{"compound": "3C-SiC", "system": "defect pair of a H interstitial defect and P substituting for Si, 3C polytype, charge +1, spin 1/2, about C3v symmetry, nucleus: H with 1 C at 1.09 Å and 1 P at 1.72 Å, part of the defect, 1.72 Å from the atom with the most spin", "method": "PBEsol on HSE06 geometries", "remark": "this charge is never the stable one", "¹H isotropic hyperfine coupling constant [MHz]": -4.05, "T(¹H) (A∥ = A_iso + 2T) [MHz]": 10.5, "atomic spin population (Voronoi partitioning) [electrons]": 0.035}
{"compound": "gas-phase reaction of Ir(cod)Cp with N₂H₄ giving Ir(NH₂NH)(cod) and cyclopentadiene", "system": "cod: 1,5-cyclooctadiene", "method": "transition-state theory with Eckart tunneling on r²SCAN-D4//ωB97X-D3(BJ)", "remark": "the same calculation in ωB97M-V missed its lab check on rates", "log10 of the high-pressure-limit rate constant (cm³ molecule⁻¹ s⁻¹) at 100 °C": -27.9, "log10 of the high-pressure-limit rate constant (cm³ molecule⁻¹ s⁻¹) at 200 °C": -25.1, "log10 of the high-pressure-limit rate constant (cm³ molecule⁻¹ s⁻¹) at 300 °C": -23.3, "log10 of the high-pressure-limit rate constant (cm³ molecule⁻¹ s⁻¹) at 400 °C": -22.0}
{"compound": "polar Pca2₁ phase of Hf₀.₅Zr₀.₅O₂ with 12.5 cat.% Ti", "system": "(111) film at +2% biaxial strain, one quasi-random Hf14Zr14Ti4O64 cell, lowest unconstrained path found for polarization reversal in 32 formula units", "method": "HSE06 on r²SCAN+rVV10 geometries", "remark": "not checked against measurements", "energy barrier for polarization reversal [meV per formula unit]": 24.3}
{"compound": "the reaction Al(CH3)2I* → Al(CH3)2* + I* on Al/Cu-terminated η2-CuAl(001) (axes b < c < a)", "method": "harmonic transition-state theory on r²SCAN+rVV10//rev-vdW-DF2", "remark": "the same calculation in rev-vdW-DF2 missed its lab check on barriers", "log10 of the forward rate constant in s⁻¹ at 200 °C": 8.5, "log10 of the forward rate constant in s⁻¹ at 300 °C": 9.3, "log10 of the forward rate constant in s⁻¹ at 400 °C": 9.8, "lg(k_rev/s⁻¹) at 300 °C, site-normalised, unit coverages": 9.8, "log10 of the reactive sticking coefficient at 300 °C": 0.0}
{"compound": "an Al vacancy near the interface of Al2O3 on Al0.25Ga0.75N(0001)", "system": "4.1 Å into the Al0.25Ga0.75N from interface 2, the N face, (000-1), of Al0.25Ga0.75N against Al2O3, at a site bonded to 4 N", "method": "r2SCAN", "remark": "one site in one model; a broken-symmetry spin state; the same calculation in HSE06 missed its lab check", "disproportionation energy U_eff for 2 D^q → D^(q+1) + D^(q−1), q = 0 [eV]": 0.82}
{"compound": "amorphous In-Ga-Zn oxide (In:Ga:Zn = 1:4:1)", "system": "In atom (with a share of the trapped electrons; neighbours O at 2.25, 2.30, 2.31, 2.40 and 2.64 Å; nearest metal Zn at 3.27 Å; 2.5 Å from the defect) at an O vacancy holding one H (charge -1; as H on metal; the missing O was bonded to 1 In, 1 Ga and 1 Zn; nearest metals Zn at 2.2 Å, Ga at 2.2 Å, In at 2.5 Å, Ga at 2.8 Å and Zn at 3.1 Å)", "method": "r2SCAN", "remark": "not checked against measurements; a learned potential made the glass; it may ionize in a larger cell; metals trap two of the electrons, and in HSE06 such forms are almost never as stable as charge +1; without the cell's charged background, about 0.2 eV higher per unit of positive charge; with the core hole its sign may differ", "In 1s binding energy shift in the initial-state approximation, relative to the In mean in the pristine film [eV]": -0.15, "initial-state indium 1s core-electron binding energy minus that of the same atom without the defect [eV]": -0.43}
{"compound": "zinc-blende ZnS", "space_group": "F-43m", "system": "Ag on Zn's site next to a vacancy of S, in its lowest form at each charge", "method": "r2SCAN", "remark": "not checked against measurements", "(1+/1−) charge transition level above the VBM [eV]": 1.03, "∂(ε(+1/-1) − E_VBM)/∂P [meV/GPa]": -141, "∂(E_CBM − ε(+1/-1))/∂P [meV/GPa]": 199}
{"compound": "NF₃ adsorbed on the clean GaN(101̄0) surface", "system": "coverage 1.01 per nm², intact", "method": "HSE06-D3//r²SCAN+rVV10", "remark": "not checked against measurements; at best metastable, as a reacted form is lower in r2SCAN+rVV10", "Ead (negative values indicate attraction to the surface) [eV]": -0.32}
{"compound": "alpha-Al₂O₃", "space_group": "R3̄c", "system": "Pt substituting for Al, charge -1, spin 1, about C3 symmetry, nucleus: Al with 6 O at 1.84 to 2.01 Å, 2.81 Å from the atom with the most spin, mean of 3 alike", "method": "r²SCAN on HSE06 geometries", "²⁷Al CQ [MHz]": -1.80, "atomic spin population (Voronoi partitioning) [electrons]": -0.002}
{"compound": "As substituting for Ga in free-standing monolayer GaSe", "method": "r²SCAN+rVV10", "equilibrium charge state at midgap [e]": 0.00}
{"compound": "zircon-type HfSiO₄", "system": "defect pair of the Si vacancy and Ti substituting for Hf, charge -3, spin 1/2, about Cs symmetry, nucleus: O with 2 Hf at 2.05 to 2.12 Å and 1 O at 2.21 Å, with the most spin", "method": "HSE06", "smallest-magnitude principal value of the ¹⁷O hyperfine tensor [MHz]": 64.4, "¹⁷O A-tensor eigenvalue of intermediate magnitude [MHz]": 66.7, "¹⁷O HFC principal value Aii (greatest in magnitude) [MHz]": -326, "core-polarization contribution to the ¹⁷O isotropic hyperfine coupling constant [MHz]": 112}
{"compound": "α-AlF3(01-12) at its fivefold site", "system": "ligand transfer F* + SiCl(CH3)3 → Cl* + SiF(CH3)3, which hands Cl to a top Al atom (originally bonded to 5 F), 1.92 nm² cell", "method": "ωB97M-V//r²SCAN+rVV10", "remark": "r2SCAN+rVV10 missed its lab check on barriers", "barrier height measured from the adsorbed state [eV]": 0.59, "energy of the transition state relative to the isolated reactants [eV]": -0.55, "reverse barrier from the adsorbed products [eV]": 0.67}